Calculated properties

crystal; symmetry; functional; mean free-carrier plasma frequency ωpl [eV]
testibiopalladite (PdSbTe); -; r2SCAN, from the Fermi surface; 3.71
NbNiAs; Pnma; r2SCAN, from the Fermi surface; 2.10